DFT results

| compound | space group | functional | remark | mixing enthalpy with respect to P-3m1 Mg3Sb2 and P-3m1 Mg3As2 [meV per atom] |
|---|---|---|---|---|
| Mg3SbAs | C2/m | PET-MAD-S 1.6 (machine-learned potential) | doubtful: the cell and its end members may not have kept one structure | 21.80 |